Within r2SCAN, LaAgIn₂ in Cmcm, no. 63 is found to have an electric field gradient Vzz at In of 4.30 ×10²¹ V/m², an In-site field-gradient asymmetry parameter of 0.34, an unsigned quadrupole coupling constant (QCC) of In of 80.2 MHz and a highest In NQR frequency of 13.2 MHz.

Within r2SCAN, Y₃Ni₄Ga₂ in C2/m, no. 12 is found to have a per-atom electron population of the occupied Ga(4p) states of 2.6 and an occupied Ga 4p band center relative to the Fermi level of -2.89 eV.

Within r2SCAN+U+rVV10 shifted to the HSE06 gap, Fe₇Sb₁₀O₁₈Br₈ in P1̄, no. 2 is found to have a 589 nm refractive index for polarization 26° off the c-axis of 2.16, a 589 nm refractive index along an indicatrix axis inclined at 56° to b of 2.23 and a 589 nm refractive index along an indicatrix axis inclined at 38° to b of 2.30.

ZrNiGe in Pnma was studied in r2SCAN, where its per-atom electron population of the occupied Ge(4p) states equals 3.2 and its occupied Ge 4p band center relative to the Fermi level equals -3.48 eV.